Within r2SCAN, a two-dimensional crystal of InSiTe3 is found to have an E_vac − E_VBM of 5.5 eV.

A substitutional Li impurity at the Mg site (LiMg) (site 2 of 2) in Mg3ZnO4 (C2/c) (1 out of 12) was studied in PBEsol (remark: doubtful: the cells may be in different spin or electronic states, so their differences needn't come from the stated change), where its theoretical width of the largest electronic gap close to EF equals 3.354 eV.

Within vdW-DF3-opt2, AlB2-type TaB2 (P6/mmm) is found to have a DOS within ~0.4 eV of EF of 0.325 states/eV per atom.

Within r2SCAN+rVV10, Ge2SeTe (Pmc21) (remark: doubtful: two programs disagree under rev-vdW-DF2) is found to have an a-axis length of 3.985 Å, a lattice constant b of 4.589 Å and a nearest-neighbor distance averaged over all atoms of 2.600 Å.

MnGaSi (I4/mmm) was studied in r2SCAN+rVV10, where its E_f equals -0.2 eV atom⁻¹.

Rb2InBiI6 (Fm-3m) was studied in r2SCAN, where its E_f equals -1.1 eV atom⁻¹.

A thin film exposing the (001) face of Au3In (ca. 10 Å thick, outermost indium exchanged for tin) was studied in LDA+SOC (remark: doubtful), where its DOS within ~0.2 eV of EF equals 0.297 states/eV per atom.

Within PET-MAD-S 1.6 (machine-learned potential), the (11-20) surface of ZnO (R3m) (8.1 Å film) is found to have a specific surface energy of 1.2 J/m^2.

Within r2SCAN+SOC, a substitutional Mg impurity at the In site (MgIn) in Sc3PtAu2In3 (P31m) (1 out of 9) is found to have a DOS within ~0.4 eV of EF of 0.473 states/eV per atom.

Within PBEsol, a substitutional Zn impurity at the Bi site (ZnBi) in Rb2LaBiSe4 (P2/m) (1 out of 4) is found to have a total magnetization of the cell of 1 μ_B and a largest atomic spin magnetic moment of 0.345 μ_B.

Within GLLB-SC, Si3Ge2C (Cmc21) is found to have a theoretical bandgap energy of 1.4 eV.

Within LDA, the (100) surface of RbAuSeS2 (C2/c) (12.1 Å film) (remark: doubtful: the cells may differ in a second way, such as a distortion that only some of them made, so their differences needn't come from the stated change) is found to have an E_vac − E_VBM of 5.1 eV.

Ba3Ag4Sn2 (C2/m) was studied in HISS, where its DOS within ~0.2 eV of EF equals 0.436 states/eV per atom.

Ga2O3 (P63/mmc) was studied in HSE06, where its a-axis length equals 3.146 Å and its cell parameter along the c axis equals 11.92 Å.

Within N12, a neutral S vacancy (VS) (next to 1 Mo and 2 Ta) in TaMoS2Se2 (Pmc21) (24-atom supercell, elemental reference states) (remark: doubtful: it includes the strain energy of another functional's geometry) is found to have a formation energy of 3.2 eV.

the (010) Cd2OS surface (Cm) (film thickness 5.8 Å) was studied in r2SCAN+D3(BJ), where its E_vac − E_VBM equals 5.9 eV.